{"formula": "cubic SiCl4", "sg": "I-43m, #217", "case": "under 1.5 GPa", "xc": "rVV10", "electron effective mass m* [m₀]": 0.73}
{"formula": "Y4Cu4Se3STe4", "sg": "Pm", "xc": "hybrid DFT (HSE06)", "remark": "doubtful", "electron effective mass m* [m₀]": 0.62}
{"formula": "orthorhombic MgZn5O6", "sg": "C222, #21", "case": "under biaxial strain of +1.6% in the (010) plane", "xc": "DFT (r2SCAN)", "electron effective mass m* [m₀]": 0.22}
{"formula": "MgCdHgTe3", "sg": "C2221", "xc": "SG4", "electron effective mass m* [m₀]": 0.07}
{"formula": "cubic CsNa2Bi", "sg": "Fm-3m, #225", "case": "in the unit cell of CsNa2Sb", "xc": "PBEsol+D3", "electron effective mass m* [m₀]": 0.04}
{"formula": "tetragonal CS2", "sg": "P4_2/mnm, #136", "xc": "HISS", "remark": "doubtful", "electron effective mass m* [m₀]": 0.99}
{"formula": "beta-Li3TaO4", "sg": "C2/c, #15", "case": "under 2.5 GPa", "xc": "DFT (r2SCAN)", "electron effective mass m* [m₀]": 1.59}
{"formula": "monoclinic Mg3CdZn2Se6", "sg": "Cm, #8", "case": "in the unit cell of Mg3CdZn2S6", "xc": "DFT-PBEsol", "electron effective mass m* [m₀]": 0.16}
{"formula": "trigonal Li2Ta2SeTe3", "sg": "P3m1, #156", "xc": "hybrid DFT (HSE06)", "electron effective mass m* [m₀]": 0.40}
{"formula": "tetragonal ZrTiO4", "sg": "P-42_1m, #113", "xc": "DFT (LDA)", "remark": "doubtful", "electron effective mass m* [m₀]": 1.12}
{"formula": "CdBiAsO5", "sg": "P-1", "case": "+3% biaxial strain in the (001) plane, other dimensions held", "xc": "DFT-PBEsol", "electron effective mass m* [m₀]": 1.22}
{"formula": "monoclinic CdBr3", "sg": "C2, #5", "xc": "DFT (r2SCAN)", "remark": "doubtful: it relaxed to a cell whose proportions differ from the given one's by over 8%", "electron effective mass m* [m₀]": 1.23}
{"formula": "orthorhombic HfO2", "sg": "Pca2_1, #29", "case": "uniaxially strained by -1.5% along [001]", "xc": "HLE16", "electron effective mass m* [m₀]": 1.60}
{"formula": "trigonal SrNb2O6", "sg": "P-31m, #162", "xc": "DFT (r2SCAN)", "remark": "doubtful", "electron effective mass m* [m₀]": 1.66}
{"formula": "triclinic Pb4Cd2O4BrCl3", "sg": "P1, #1", "case": "under biaxial strain of +1.5% in the (010) plane", "xc": "hybrid DFT (HSE06)", "electron effective mass m* [m₀]": 0.46}
{"formula": "orthorhombic HfSiO4", "sg": "Cmmm, #65", "xc": "DFT-PBEsol", "electron effective mass m* [m₀]": 0.52}